Calculations on Hf4NiCuSb2 [Pm, No. 6] with DFT (r2SCAN) yield a modulus of the copper nuclear quadrupole coupling e²Qq/h of 20.0 MHz and a position of the highest-frequency peak in the copper NQR spectrum of 10.1 MHz.
With DFT (r2SCAN), we obtain for RbNaNiP2 [Cmcm, No. 63] a modulus of the sodium nuclear quadrupole coupling e²Qq/h of 1.40 MHz, a position of the highest-frequency peak in the sodium NQR spectrum of 0.712 MHz, a nickel electric field gradient (Vzz) of -3.58 ×10²¹ V/m², a nickel electric field gradient (EFG) asymmetry parameter of 0.59, a modulus of the nickel nuclear quadrupole coupling e²Qq/h of 14.0 MHz and a position of the highest-frequency peak in the nickel NQR spectrum of 7.40 MHz.
Calculations on ordered Ba0.5Sr0.5Sb [Cm, No. 8] with r2SCAN+rVV10 yield a modulus of the strontium nuclear quadrupole coupling e²Qq/h of 18.2 MHz and a position of the highest-frequency peak in the strontium NQR spectrum of 2.98 MHz.
Calculations on Ba4Pd4Ga [P42/n, No. 86] with DFT (r2SCAN) yield a modulus of the palladium nuclear quadrupole coupling e²Qq/h of 171 MHz, a position of the highest-frequency peak in the palladium NQR spectrum of 48.5 MHz, a gallium electric field gradient (Vzz) of 4.09 ×10²¹ V/m², a gallium electric field gradient (EFG) asymmetry parameter of 0.00, a modulus of the gallium nuclear quadrupole coupling e²Qq/h of 16.9 MHz and a position of the highest-frequency peak in the gallium NQR spectrum of 8.45 MHz.